{"formula": "germanium", "sg": "Fd-3m", "case": "ordered Sb-for-Ge substitution (1 per 16 Ge sites), charge-neutral Ge15Sb cell with R3m symmetry, under [111] uniaxial tensile stress, remaining stresses zero", "xc": "DFT (PBEsol)", "remark": "not checked against measurements; earlier instabilities weren't tested", "ideal strength in tension (first peak of the true stress vs. strain curve) [GPa]": 11.6, "engineering tensile strain at peak stress [%]": 18.6, "change in ideal tensile strength relative to the pure host [%]": -14.4}
{"formula": "W", "sg": "Im-3m", "case": "ordered alloy with Zr on 1 of 16 W sites, neutral W15Zr cell of symmetry Pm-3m, in tension along [100], other stresses relaxed", "xc": "RPBE", "remark": "not checked against measurements; earlier instabilities weren't tested", "ideal strength in tension (first peak of the true stress vs. strain curve) [GPa]": 26.4, "engineering tensile strain at peak stress [%]": 15, "change in ideal tensile strength relative to the pure host [%]": -3.6}
{"formula": "C_i at the Σ5 (310)[001] STGB in fcc Cu", "case": "0.20 nm² of boundary per C atom, tensile test along the boundary normal at T = 0 K, in-plane lattice constants held fixed, 40-site bicrystal, shortest in-plane dimension 3.6 Å, boundary separation 12 Å", "xc": "RPBE", "remark": "not checked against measurements; usually a few % past an instability", "theoretical tensile strength (peak normal stress) [GPa]": 11.8}
{"formula": "nickel monoaluminide", "sg": "Pm-3m", "case": "under uniaxial tension along [210], all other stress components relaxed", "xc": "RPBE", "remark": "the same calculation in r2SCAN missed its lab check; in r2SCAN an instability sets in before the peak", "ideal strength in tension (first peak of the true stress vs. strain curve) [GPa]": 20.6}